Sn2GeSi5 (space group Cmm2) by LDA => energy of formation 0.10 eV per atom
Zn3MgSe3Te (space group R3m, rhombohedral) by LDA => energy of formation -0.71 eV per atom
Ba-La-Cd compound BaLa2Cd (space group P4mm, tetragonal) by WC => energy of formation -0.12 eV per atom
sodium aluminum molybdate (space group P-3m1, trigonal) by r²SCAN => energy of formation -2.40 eV per atom
Ru-Ir compound Ru7Ir (space group Fmm2, orthorhombic) by HSE06 (remark: doubtful: it includes the strain energy of another functional's geometry) => energy of formation -0.02 eV per atom
TbMn2B2 (space group I4/mmm) by r²SCAN (remark: not the ground state; doubtful) => energy of formation -0.32 eV per atom
Li6YLuBi4 (space group C2/m) by WC (remark: doubtful: it includes the strain energy of another functional's geometry) => energy of formation -0.69 eV per atom
In3Ga2Sb5 (space group Cm) by HSE06 => energy of formation -0.23 eV per atom
Al4BNAs4 (space group R3m, rhombohedral) by PBEsol+D3(BJ) (remark: doubtful: it includes the strain energy of another functional's geometry) => energy of formation -0.21 eV per atom
magnesium tin oxide MgSn3O4 (space group Pmm2, orthorhombic) by r2SCAN+rVV10 => energy of formation -1.68 eV per atom
KO3At (space group R3c, rhombohedral) by r²SCAN => energy of formation -1.07 eV per atom
Al-La-Zn compound Al2LaZn3 (space group P6/mmm, hexagonal) by PET-OMat-S (machine-learned potential) => energy of formation -0.29 eV per atom
Mg2CuAl (space group Amm2) by r2SCAN+SOC => energy of formation -0.04 eV per atom
Ge2S3Se (space group Cm) by optB88-vdW (remark: doubtful: it includes the strain energy of another functional's geometry) => energy of formation -0.34 eV per atom
Hf2ZrGeO8 (space group C222) by SevenNet-l3i5+D3(BJ) (machine-learned potential) => energy of formation -3.00 eV per atom
ScPS2 (space group C2/c, monoclinic) by HSE06 (remark: doubtful: it includes the strain energy of another functional's geometry) => energy of formation -0.91 eV per atom